Simulation summary

At the DFT (PBEsol) level, orthorhombic Hf6CoPd2 [Amm2] shows a N(E) within ~0.2 eV of EF of 0.984 states/eV per atom, a G_Hill of 32.51 GPa, a Hill Young's modulus EH of 90.38 GPa, a Poisson's ratio (Hill) of 0.390, a speed of sound (longitudinal, polycrystalline) of 3.671 km/s and a transverse acoustic velocity vT in polycrystalline form of 1.559 km/s.

According to DFT (r2SCAN), a Li_Cu center (site 1 of 2) in permingeatite (Cu3SbSe4) (1 out of 12) has a substitution energy E_sub of -1.71 eV.

At the DFT (PBEsol) level, an I_Se center in zinc-blende BeSe (doped with 3.7% iodine) shows a calculated largest gap near EF of 2.454 eV and a calculated ε(lowest unoccupied) − ε(highest occupied) of 0.000 eV. In experiments on undoped BeSe (F-43m), the band gap is 4.0 eV.

According to hybrid DFT (HSE06), a Ge_Sb center in trigonal CsNaCd2Sb2 [P-3m1] (1 out of 8) has a N(E) within ~0.4 eV of EF of 0.227 states/eV per atom.

According to hybrid DFT (HSE06), the (101) face of tetragonal NiCuIn4 [P4/mmm] (14.3-Å-thick slab) has a WF of 4.03 eV.

According to MACE-MPA-0 (machine-learned potential), an Y_i (q = 0) center in hexagonal YRu6As4 [P-6m2] (33-atom cell, μi = μi(pure element)) has an energy of formation of 4.74 eV.

According to HISS, the (110) face of tetragonal Ba3ZnN2O [P4/mmm] (8.6-Å-thick slab) has an ionization potential (IP) of 3.03 eV.

At the HSE06+D3(BJ) level, a v_Ta (q = 0) center in hexagonal TaNb2WS8 [P-6m2] (48-atom cell, μi = μi(pure element)) (remark: doubtful: it includes the strain energy of another functional's geometry) shows an energy of formation of 6.60 eV.

According to DFT (r2SCAN), a Br_Cl (q = 0) center in tetragonal CsAgBr2Cl [I4/mmm] (30-atom cell, μi = μi(pure element)) has an energy of formation of 0.21 eV.

According to r2SCAN+SOC, a v_Mo (q = 0) center in tetragonal WMoAl2 [P4mm] (calculated in a cell of 32 atoms) has a N(E) within ~0.4 eV of EF of 0.455 states/eV per atom.

According to HSE12s, the (001) surface of Ti2NbIn [Cmcm] (4.7 Å film) (remark: doubtful: the cells may differ in a second way, such as a distortion that only some of them made, so their differences needn't come from the stated change) has a WF of 4.41 eV.

According to DFT (PBEsol), Ca3Cu3Ga6SnSi2 [C2] has an enthalpy of formation of -0.37 eV per atom.

According to DFT (PBEsol), tetragonal K4AgAuBr10 [P4mm] has an enthalpy of formation of -1.09 eV per atom.

According to hybrid DFT (HSE06), a neutral As-on-Se antisite in La4As3Se [P2/c] (32-atom cell, from the pure elements) (remark: doubtful: it includes the strain energy of another functional's geometry) has an energy of formation of 1.03 eV.

According to optB86b-vdW, Zr7ScPb8 [Cm] has a N(E) within ~0.4 eV of EF of 0.487 states/eV per atom.

At the hybrid DFT (HSE06) level, the (001) surface of NbRuP [Pnma] (7.1 Å film) shows a WF of 4.02 eV.

At the DFT (r2SCAN) level, a Zn_S center (site 2 of 3) in monoclinic V5S8 [C2/m] (1 out of 16) (remark: doubtful) shows an a-axis lattice constant of 11.32 Å, a unit-cell edge length b of 6.755 Å, a cell length c of 8.048 Å, a mean dopant-site bond length (CN = 3) of 2.736 Å and a ΔV_atom/V_atom of 1.306 %.

According to DFT (PBEsol), Mo substituting for Mn (14-fold site) in LaMn12 [I4/mmm] (4.17% Mo) (remark: doubtful) has a N(E) within ~0.4 eV of EF of 1.336 states/eV per atom, an electron spin polarization in an energy window around EF of -2.89 %, a net spin magnetisation per cell of 6.149 μ_B and a largest single-site spin moment (m_max) of 1.373 μ_B.

According to DFT (PBEsol), the (11-20) face of rhombohedral IrRh2Pt [R-3m] (5.4-Å-thick slab) has a N(E) within ~0.2 eV of EF of 1.940 states/eV per atom.

At the rVV10 level, an ultrathin sheet of monoclinic Sn5S6Se4 [C2/m] (2 layers thick) shows a cleavage energy Ecl of 0.38 J/m^2.

At the DFT (LDA) level, Pb substituting for Bi in Zr2BiAs [P63/mmc] (1 in 8) (remark: doubtful: it includes the strain energy of another functional's geometry) shows a substitution energy E_sub of 0.68 eV.

At the hybrid DFT (HSE06) level, tetragonal BeAg2SnS4 [I-4] shows a calculated minimum direct energy gap of 2.139 eV and a harmonic mean of the directional hole effective masses of 0.672 m_e.

According to DFT (PBEsol), tetragonal Ca4Ir [I41/amd] has an enthalpy of formation of -0.23 eV per atom.

At the AM05 level, triclinic SnGe3STe2Se [P1] (remark: doubtful: the gap is so narrow that the bands may be inverted) shows a harmonic mean of the directional hole effective masses of 0.114 m_e.

According to BLYP, orthorhombic TaIr5 [Cmmm] (remark: doubtful: it includes the strain energy of another functional's geometry) has an enthalpy of formation of -0.37 eV per atom.

At the DFT (PBEsol) level, the (100) surface of Al5AsSb4 [Imm2] (8.6 Å film) shows a specific surface energy of 0.64 J/m^2.

At the vdW-DF-C09 level, Mn substituting for Al in fluorite-type PtAl2 [Fm-3m] (1 in 16) (remark: doubtful: it includes the strain energy of another functional's geometry) shows a substitution energy E_sub of 1.71 eV.

According to hybrid DFT (HSE06), the (010) surface of Ba2InPbP [P21/m] (4.7 Å film) (remark: doubtful: this k-mesh is coarse for a metal) has an EA of 1.91 eV.

According to hybrid DFT (HSE06), monoclinic Sr2SbAsO6 [C2/m] has a V/N of 13.2 Å3/atom.

According to HSE06+SOC, a Mo_i (q = 0) center in tetragonal Fr2MoOCl5 [I4mm] (calculated in a cell of 36 atoms) has a net spin magnetisation per cell of 7.98 μ_B, a largest single-site spin moment (m_max) of 2.998 μ_B and a maximum magnitude of the site-projected orbital moment of 0.043 μ_B.

According to hybrid DFT (HSE06), Cl substituting for I (site 1 of 2) in a sheet of ZrI2 (1 in 24) has an ionization potential (IP) of 4.49 eV.

At the r2SCAN+SOC level, Mg substituting for In in LaNiIn [P31m] (1 in 9) (remark: doubtful: it includes the strain energy of another functional's geometry) shows a substitution energy E_sub of 0.78 eV.